Computed values

Q: What does HSE12s give for a (1 0 0)-oriented RuCo2Ni2 surface (space group C2/m, No. 12) (10.8 Å thick) (remark: doubtful: the cells may be in different spin or electronic states, so their differences needn't come from the stated change)?
A: The electronic density of states near the Fermi level (within about 0.2 eV) is 0.238 states/eV per atom, the spin polarization near the Fermi level is 8.53 % and the maximum atom-resolved spin moment is 2.451 μ_B.

Q: What does r2SCAN give for the (100) surface of Ca3Mg2In3 (space group Immm) (11.7 Å film)?
A: The average nearest-neighbour interatomic distance is 3.074 Å, the separation of the film's two opposite outermost atomic planes is 10.46 Å and the minimum atomic pair distance r_min is 2.909 Å.